Hg1 Pb2 S3 [C2/m] by PET-OMat-S (machine-learned potential) => volume 26.4 Å³/atom
Au9 Mg2 Mn1 [P4/mmm] by DFT-r2SCAN => lattice constant a 4.093 Å, lattice constant c 12.34 Å
In1 Te1 Tl1 [Cmc21] by PET-OMAD-S (machine-learned potential) => volume 32.1 Å³/atom
Sc3 Si1 [Pnma], (001) face, 8.4 Å slab by DFT-PBEsol => work function 3.13 eV
As1 Ga3 In1 N3 [Cm], (010) face, 8.7 Å slab by DFT-PBEsol => ionization potential 4.92 eV
Cu1 Ge1 Zr1 [Pnma], substitutional Hf on the Zr site (Hf_Zr), site fraction 1/8 by DFT-r2SCAN => density of states within about 0.4 eV of the Fermi level 0.403 states/eV per atom
As4 Ca1 In2 Sr2 [C2/m], (110) face, 8.1 Å slab by DFT-HSE06 (remark: doubtful: it includes the strain energy of another functional's geometry) => surface energy 0.64 J/m2
La2NiGa6 [Fm-3m] by DFT-PBEsol => bulk modulus 86 GPa
Ru2In3Pb [Fmmm] by optB86b-vdW (remark: doubtful: it includes the strain energy of another functional's geometry) => energy of mixing from RuIn2 and RuPb2 in the P4/mmm structure 18.93 meV/atom
B1 Ga2 P3 [P3m1] by PET-OMat-S (machine-learned potential) => elastic constant C44 54.56 GPa, Poisson's ratio (Hill average) 0.238, Vickers hardness (empirical estimate) 9.001 GPa, longitudinal speed of sound in a polycrystal 6.749 km/s, transverse speed of sound in a polycrystal 3.955 km/s, elastic Debye temperature 501.3 K
Ti2NbIn [Fm-3m], (110) surface, 6.9 Å film by r2SCAN+rVV10 => work function 4.44 eV
Cl3 Fe1 K1 [C2/m] by M06-SX => calculated band gap 3.53 eV
Mo3 Rh1 [Pm-3n] by DFT-PBEsol => volume 15.0 Å³/atom
Co2 Ni9 Rh1 [P4/mmm], neutral Co antisite on the Rh site (Co_Rh), 48-atom cell, chemical potentials of the pure elements by PET-OMat-S (machine-learned potential) => formation energy -0.10 eV
Cr2 O6 Re1 [P42/mnm], (100) face, 9.0 Å slab by HISS => magnetic moment 0.67 μB/atom
Al2 B3 Ga2 P7 [Cm], neutral Ga antisite on the Al site (Ga_Al) (site 1 of 2), 42-atom cell, chemical potentials of the pure elements by WC (remark: doubtful: it includes the strain energy of another functional's geometry) => formation energy 0.42 eV
In2 Te1 [C2/m] by MACE-MPA-0 (machine-learned potential) => volume 32.0 Å³/atom
Ir1 La3 O7 [Cmcm] by SevenNet-0 (machine-learned potential) => volume 14.8 Å³/atom
Mg6InGa5 [C2/m], (010) surface, 19.3 Å film by PET-MAD-S 1.6 (machine-learned potential) (remark: doubtful) => surface energy 0.71 J/m2
KLiO [Cmce], (001) surface, 6.4 Å film by HLE16 => ionization potential 4.31 eV
Au1 Cu1 [I41/amd], (110) face, 12.0 Å slab by rev-vdW-DF2 (remark: doubtful: it includes the strain energy of another functional's geometry) => surface energy 1.48 J/m2
C2 Ta1 Zr1 [Pmmn], (010) face, 4.6 Å slab by DFT-HSE06 => density of states within about 0.2 eV of the Fermi level 0.280 states/eV per atom
Ta3 W13 [Amm2] by DFT-r2SCAN => density of states within about 0.4 eV of the Fermi level 0.365 states/eV per atom
Al2 Ga2 Mg1 O8 Zn1 [Imm2] by G0W0+BSE => refractive index at 589 nm with excitons 1.839